Simulation summary

Compound; Space group; Case; Functional; Remark; Local magnetic moment on the solute atom [Bohr magnetons]; Defect-induced change in total magnetic moment [Bohr magnetons]
hcp Co; P63/mmc; Ga on Co's site next to a vacancy of Co, in the lowest form on its migration path; RPBE; -; -0.1; -3.6
rock-salt TiN; Fm-3m; Ti-site vanadium next to a Ti monovacancy, in the lowest-energy configuration along its migration path; RPBE; not checked against measurements; 0.9; 0.8
α-W; -; Mn–vacancy pair (Mn_W–V_W), in the lowest-energy configuration along its migration path; DFT-PBEsol; -; 1.4; 1.2
alpha-Ti; P6₃/mmc; Mn–vacancy pair (Mn_Ti–V_Ti), in the lowest-energy configuration along its migration path; DFT-PBEsol; -; 2.7; 2.8
bcc Fe; Im-3m; W substitutional; RPBE; -; -0.6; -2.7